DFT results

| Formula | Case | Theory | Remark | log10 θeq of the intact molecule at 250 °C, neglecting reactions |
|---|---|---|---|---|
| amorphous SiO2 with 4.1 OH per nm² | Mo(CO)6 adsorbed on a full inhibitor layer of methanesulfonic acid (bound by MeSO3H + OH* → CH3SO3* + H2O; 3.4 per nm²), 1.45 nm² cell, gas at 10 Pa | transition-state theory on rev-vdW-DF2//r2SCAN+rVV10 | not checked against measurements; one patch of a glass that a learned potential made; the slab has a lower form; with estimated vibrations | -8.7 |